{"formula": "CuAgHgSnS4", "sg": "I-4", "xc": "GAM", "volume [Å³ per atom]": 24.8}
{"formula": "In2GaAsSb2", "sg": "P3m1", "xc": "r2SCAN+SOC", "volume [Å³ per atom]": 30.8}